Calculated properties

ZnHg₄SSeTe₃ [Cm, No. 8] was studied in MACE-MPA-0 (machine-learned potential), where its volume equals 31.9 Å³ per atom.

Within DFT-PBEsol, LiCa₂NTe [P4/mmm, No. 123] is found to have a volume of 19.7 Å³ per atom.

Within DFT-PBEsol, Cd₃Hg₂Zn₂Te₇ [R3m, No. 160] is found to have a volume of 32.4 Å³ per atom.

Within DFT-PBEsol, La₂Au₃Sb [Pmm2, No. 25] is found to have a volume of 24.3 Å³ per atom.

Within DFT-PBEsol, CdAsP [I2₁2₁2₁, No. 24] is found to have a volume of 23.1 Å³ per atom.

Within DFT-r2SCAN, NaLuBi₂O₆ [R3, No. 146] is found to have a volume of 14.7 Å³ per atom.

ZrTa₂NbB₄ [Pmm2, No. 25] was studied in TPSS, where its volume equals 11.8 Å³ per atom.

Within rVV10, ScSeCl [Pmmn, No. 59] is found to have a volume of 25.1 Å³ per atom.

CdHg₂ZnS₃Se [Pm, No. 6] was studied in Stillinger-Weber (force field), where its volume equals 24.4 Å³ per atom.

Within GFN1-xTB (tight binding), PbGe₈Si₃ [P3m1, No. 156] is found to have a volume of 25.1 Å³ per atom.

TiCu₂Si [F4̄3m, No. 216] was studied in LAK, where its volume equals 13.4 Å³ per atom.

Within optB88-vdW, Co₂In₂Ge [P3̄m1, No. 164] is found to have a volume of 16.4 Å³ per atom.

Within DFT-PBEsol, GaAl₄N₅ [I4/m, No. 87] (under uniaxial strain of +1% in the [001] direction) is found to have a volume of 8.5 Å³ per atom.

Ba₄Li₃AgSb₄ [Imm2, No. 44] was studied in r2SCAN+rVV10, where its volume equals 31.4 Å³ per atom.

Sr4NiPtCu2P4 [Imm2] (+1% biaxial strain in the (001) plane) was studied in DFT-r2SCAN, where its volume equals 21.1 Å³ per atom.

Within DFT-r2SCAN, Ru₂Ir₃Ag [P4/mmm, No. 123] is found to have a volume of 14.5 Å³ per atom.